With r²SCAN, we obtain for the S interstitial (S$_\text{i}$) in trinickel silicide (Pm$\bar{3}$m) (p(H$_2$S) = p(H$_2$) = 1 bar, assuming no compound formation) (remark: not checked against measurements; the small cell strains the interstitial, raising its energy) a log₁₀ solubility of S (S/host atomic ratio) at 100 °C of -61.7, a log₁₀ solubility of S (S/host atomic ratio) at 400 °C of -35.2 and a log₁₀ solubility of S (S/host atomic ratio) at 800 °C of -22.8.

With r2SCAN+rVV10, we obtain for a Cl atom (bonded to Si; one of 4 alike) of intact adsorbed Si2Cl6 on bare AlN(10$\bar{1}$0) surface (adsorbate coverage of 1.08 per nm²) (remark: at best metastable, as a reacted form is lower) a d(Cl–Si) of 2.04 angstrom and a perpendicular height above the outermost heavy atom of the adsorbate-free substrate of 5.2 angstrom.

With PBEsol ΔSCF on r2SCAN+rVV10 geometries, we obtain for a W atom (bonded to 6 F) of intact adsorbed WF6 on clean (110) surface of tungsten (adsorbate coverage of 0.88 per nm²) (remark: its lab check passed, but had no case like this; at best metastable, as a reacted form is lower; less sure for a transition metal in a compound) a W 4f7/2 binding energy (referenced to the Fermi level, calibrated to one measured line) of 33.93 eV and a XPS chemical shift of W 4f7/2 from the substrate component of 2.54 eV.

Calculations on gaseous BH3(CO) (name: carbonyltrihydridoboron) with G0W0@ωB97X-D3(BJ)//ωB97X-D3(BJ) (remark: not checked against measurements) yield a binding energy of occupied level 5 counted down from the HOMO, degenerate levels counted once of 21.5 eV and a binding energy of occupied level 6 counted down from the HOMO, degenerate levels counted once of 36.8 eV.

Calculations on gaseous Ta(CH2SiMe3)Cl3 (name: trichloro(trimethylsilylmethyl)tantalum) with ωB97M-V//ωB97X-D3(BJ) (remark: not checked against measurements) yield an IE_ad of 6.50 eV.

With LDA, we obtain for anatase-phase TiO$_2$ in which 3 P and 1 Li replace Ti atoms in a cell of 16 formula units (most stable of the configurations tested, unstressed, P1 space group, axes in the ideal anatase setting with a ≤ b) (remark: not checked against measurements; includes local shifts around the defects) a site-averaged Ti polar displacement δ$_a$ of 0.022 angstrom, an average polar displacement of Ti along b of 0.009 angstrom, an average Ti polar off-centering along c of 0.040 angstrom and an ionic contribution to the polarization based on formal charges of 9.6 μC/cm².

With HSE06+D3(BJ), we obtain for a missing oxygen atom with 2 added hydrogen atoms near the monolayer-MoS$_2$/amorphous-HfO$_2$ interface (1.1 Å into the a-HfO$_2$ from interface 1) (remark: one site in one model; one charge is only metastable; the passivant doesn't stay bonded at the defect; the defect moves or rebonds away from this site; this method missed its lab check) a defect level (+4/+2) above the valence band edge of monolayer MoS$_2$ of 2.15 eV.

Calculations on a free-standing (001) film of 6 cation layers cut from monoclinic (P21/c) Hf0.5Zr0.5O2 (Hf and Zr in alternate planes, with 3 H2O taken up on each face per 27 Å² cell) with r2SCAN+rVV10 (remark: not checked against measurements; some molecules are loosely bound and turn easily; sensitive to the arrangement of H) yield an average bond length of 1-fold cation-coordinated OH at the termination with the lower vacuum level of 2.15 angstrom and an average OH Bader charge on the termination with the lower vacuum level (species bound to 1 cation) of -0.70 e.